Simulation summary

With r2SCAN, we obtain for Nb12CuSn3 in Pmmm, no. 47 a formation energy from the elements of -0.1 eV per atom.
Calculations on Ni2Pt3Cu3 in Immm, no. 71 with r2SCAN yield a formation energy from the elements of -0.1 eV per atom.